DFT results

According to DFT (PBEsol), PtPdNiSi3 (space group Pm) has a volume per atom of 13.3 Å3/atom.
According to DFT-LDA, Bi3 In1 Se2 Te4 (space group Imm2) (remark: doubtful: it includes the strain energy of another functional's geometry) has a ΔHf of -0.13 eV per atom.
At the AM05 level, Ta5Al (space group C2/m) shows a density of states within about 0.2 eV of the Fermi energy of 0.827 states/eV per atom.
At the AM05 level, Cd2 Mg1 S4 Zn1 (space group P-42m) shows a theoretical minimum vertical band gap of 1.938 eV.
According to DFT (PBEsol), As2 Ga3 In1 P2 (space group P3m1) has a hole eff. mass (directional harmonic avg.) of 0.122 m₀.
At the vdW-DF-cx level, BaCu2S2 (space group I4/mmm) (+1.5% uniaxial strain along [110]) shows a lowest optical-branch frequency at the BZ center (negative for an imaginary mode) of 79.55 cm⁻¹.
At the BEEF-vdW level, C5 Ge2 Si7 (space group R3m) (under 1 GPa pressure) shows a density of states within about 0.4 eV of the Fermi energy of 0.180 states/eV per atom.
At the r2SCAN meta-GGA level, Au7 Cu2 In2 (space group Immm) shows a calculated density of 14.63 g/cm^3, a mean nearest-neighbour (NN) spacing of 2.739 angstrom, a unit-cell parameter a of 3.766 angstrom, a b-axis lattice constant of 8.053 angstrom, a c-axis length of 12.99 angstrom and an average distance from the Cu site to its 12 nearest neighbors of 2.878 angstrom.